Simulation summary

WVO$_4$ (space group Cmmm), AFM stacking of FM (110) layers by DFT (PBE) → volume 11 Å³/atom
CaH$_2$O$_2$, two-dimensional (2D) nanosheet by DFT (PBEsol) → lowest optical phonon at the zone centre (negative if imaginary) 242.8 cm⁻¹